Simulation summary

Crystal & Symmetry & Method & Result \\
\hline
BiTe3 & C2 & r²SCAN+rVV10 & volumetric mass density 7.24 g cm⁻³; energy relative to the most stable decomposition products 38 meV per atom; cohesion energy 2.62 eV per atom \\
PtRhF5 & Imma & r²SCAN & volumetric mass density 6.04 g cm⁻³; cohesion energy 3.71 eV per atom \\